First-principles data

| Compound | Space group | System | Functional | Result |
|---|---|---|---|---|
| intermetallic ScTiIr | P6̄2m | - | HSE06 | mean atomic volume 18.1 Å³ per atom |
| intermetallic Ba₂Zn | Amm2 | - | PBEsol | near-Fermi-level density of states (DOS, window half-width ≈ 0.2 eV) 0.916 states/eV per atom; average v_F 3.123 10⁵ m/s; G_H 7.54 GPa; Young's modulus (Voigt–Reuss–Hill average) 19.47 GPa; ħω_p (directional average) 2.457 eV; ρ_0λ averaged over transport directions 29.23 10⁻¹⁶ Ω m² |
| W5Fe | P4/mmm | - | PBEsol | calculated E_gap 0.00 eV |
| intermetallic PdCo₈ | I4/mmm | +3% (001) biaxial strain | optB88-vdW | near-Fermi-level density of states (DOS, window half-width ≈ 0.2 eV) 1.198 states/eV per atom; spin polarisation in the vicinity of the Fermi level -75.13 %; highest spin magnetic moment among all atomic sites 1.691 μ_B |